Calculated properties

Q: What does PET-OMat-S (machine-learned potential) give for Fe2Co9Cu (space group P4/mmm, No. 123)?
A: The ΔEf is 0.05 eV per atom.

Task: estimate the GGA-PBEsol result for TiTa2SnC4 (space group R3m, No. 160).
Answer: mean atomic volume 11.3 Å3/atom